Computed values

| formula | symmetry | case | theory | length of the most stretched W–W bond at 20% tensile strain [Å] |
|---|---|---|---|---|
| W | Im-3m, no. 229 | ordered alloy with indium at a site fraction x = 1/16 on the tungsten sublattice, W15In (Pm-3m), neutral cell, [100] uniaxial tension with lateral and shear stresses relaxed | DFT-r2SCAN | 3.955 |